alpha-tungsten monocarbide / GGA-PBE / lattice constant a 2.920 Å / lattice constant c 2.846 Å / density 15.47 g/cm³ / mean distance to the nearest neighbour 2.206 Å / mean distance from W to its 6 nearest neighbours 2.206 Å [expt.: a = 2.9, c = 2.831 Å (hexagonal, MoC type), density 15630 kg/m³ (hexagonal)]